Calculated properties

According to PBEsol+DMFT, MnCrS4 (P-3m1) ((2+2) SL) has a largest persistent d-electron local moment in the paramagnet of 1.321 μ_B, a maximum instantaneous local moment of a d shell of 2.251 μ_B and a quasiparticle mass enhancement factor m*/mb of 2.904. At the MACE-MPA-0 (machine-learned potential) level, MnNiAl2 (P4/mmm) shows an average volume per atom of 12.6 Å3/atom.